Computed values

We ran DFT-PBE on the (110) surface of Hf3Al (Pm-3m) and found that its work function is 3.90 eV.
We ran DFT-r2SCAN on the (10-10) facet of rhodium boride Rh7B3 (P63mc, #186) and found that its work function is 4.77 eV.